Simulation summary

When WTiN (P4/nmm, #129) is calculated with DFT-PBE, the N(E) within ~0.2 eV of E_F is 0.882 states/eV per atom.
We ran DFT-r2SCAN on FeSi-type AlPt (6 GPa) and found that its N(E) within ~0.2 eV of E_F is 0.148 states/eV per atom.
We ran DFT-r2SCAN on SiSn (P-6m2) (-0.8% biaxial strain in the (0001) plane) and found that its atomic volume is 26.8 Å³ per atom.
When AlGaP2 (P-4m2, #115) ((110) biaxial strain, ε = +2.4%) is calculated with optB88-vdW, the hole effective mass (harmonic mean over directions) is 0.244 m₀, the E_strain is 9.372 meV/atom and the mean in-plane normal stress in the tension-positive convention is 2.849 GPa.